Computed values

We ran r2SCAN+rVV10+SOC on a MgCdHgS3(010) slab (Imm2) (t_film = 10.3 Å) and found that its VBM depth below vacuum is 6.03 eV.
When a LiSeAsS(010) slab (Cm) (t_film = 5.3 Å) is calculated with TASK, the VBM depth below vacuum is 5.28 eV.
We ran HSE on an O substitutional on N in a sheet of AlB2N3 (O doping level: 16.7%) (remark: doubtful) and found that its VBM depth below vacuum is 4.40 eV.
When a 2D slab of CdCl2-type cadmium(II) bromide (2-layer-thick film) is calculated with HSE06@PBE, the VBM depth below vacuum is 7.97 eV.
When the (100) surface of Al2MoO6 (P42/mnm) (9.0 Å film) is calculated with optB86b-vdW, the VBM depth below vacuum is 7.47 eV.
We ran rVV10 on a 2D slab of ordered Ga0.5Al0.5Se0.5S0.5 (P3m1) (2-layer-thick film) (remark: doubtful) and found that its VBM depth below vacuum is 5.17 eV.
When an aluminium phosphide(001) slab (P4_2/mnm) (t_film = 11.7 Å) is calculated with PBEsol+D3(BJ), the VBM depth below vacuum is 5.81 eV.
We ran HSE on neutral Pb on the Se site (next to 3 Pb) in a sheet of PbSnSe2 (36-atom supercell) (remark: doubtful) and found that its VBM depth below vacuum is 5.38 eV.
We ran HSE on the (001) surface of SnGe2 (C2/m) (8.2 Å film, hydrogen-capped) (remark: doubtful: this k-mesh is coarse for a metal) and found that its VBM depth below vacuum is 4.57 eV.
We ran HSE on a (100) film of CdHgS2 (about 10 Å thick ({110} on the underlying cubic axes)) and found that its VBM depth below vacuum is 6.27 eV.
When a 2D slab of In2Sb4Te9 (Cm) (2-layer-thick film) is calculated with HLE17 (remark: doubtful), the VBM depth below vacuum is 6.39 eV.
We ran HISS on a (110) thin film of Pb3SnSe4 (thickness ≈ 12 Å, indexed as {100} in the underlying cubic cell) and found that its VBM depth below vacuum is 4.52 eV.
When a 2D slab of InAlSe3 (R3m) (2-layer-thick film) is calculated with TASK (remark: doubtful), the VBM depth below vacuum is 6.71 eV.
When the (11-20) surface of Ac2S2Te (P-3m1) (4.8 Å film) is calculated with r²SCAN, the VBM depth below vacuum is 4.85 eV.
When a Pb4GeTe5(100) slab (I4) (t_film = 15.0 Å) is calculated with r2SCAN+rVV10, the VBM depth below vacuum is 4.85 eV.
When a P substitutional on O in a sheet of MoTlOCl4 (1 in every 4 substituted) is calculated with HSE, the VBM depth below vacuum is 7.34 eV.
When a 2D slab of LaBrI2 (Cmcm) (2-layer-thick film) is calculated with HSE06+D3, the VBM depth below vacuum is 6.88 eV.
We ran r²SCAN on an ordered Rb0.5K0.5ZnP(11-20) slab (P-3m1) (t_film = 6.1 Å) and found that its VBM depth below vacuum is 3.95 eV.
When a ScAgSe2(010) slab (P2_12_12_1) (t_film = 9.8 Å) is calculated with GGA-PBEsol, the VBM depth below vacuum is 5.64 eV.
We ran r²SCAN on a barium molybdate(001) slab (P2_1/m) (t_film = 7.5 Å) and found that its VBM depth below vacuum is 6.12 eV.
When a manganese gallate(110) slab (C2/m) (t_film = 5.7 Å) is calculated with LDA (remark: not the ground state), the VBM depth below vacuum is 4.74 eV.
We ran r2SCAN+D3(BJ)-ATM on an In4N3As(11-20) slab (P3m1) (t_film = 7.3 Å) and found that its VBM depth below vacuum is 4.98 eV.
We ran HSE on the (100) surface of MgCdZnTe3 (Imm2) (8.9 Å film) and found that its VBM depth below vacuum is 5.92 eV.
When a 2D slab of ordered Hf0.8Zr0.2S0.8Se1.2 is calculated with r²SCAN, the VBM depth below vacuum is 6.12 eV.